Computed values

compound; space group; method; result
LiLaSe2; R-3m; HSEsol; formation energy -1.9 eV per atom
rhombohedral copper gallium oxide CuGa3O6; R3; DFT (r2SCAN); volume 10 Å³ per atom
orthorhombic TiV5ZnGa intermetallic; Cmmm; DFT (r2SCAN); "density 6.37 g/cm³; energy above competing phases 57 meV/atom; cohesive energy 4.20 eV/atom; states at Fermi level 0.69 per eV per atom"
tetragonal NbCo2 intermetallic; I4/mmm; r2SCAN+rVV10; lead of parallel spins over the best other order -7.9 meV per magnetic atom
monoclinic FeCuAsI; Cm; r2SCAN+rVV10; formation energy 0.1 eV per atom
trigonal CSb3; P321; r2SCAN+rVV10; formation energy 0.0 eV per atom
monoclinic CoBTe3; C2/m; r2SCAN+rVV10; volume 22 Å³ per atom
NaSrP; P4/nmm; BEEF-vdW; formation energy -0.8 eV per atom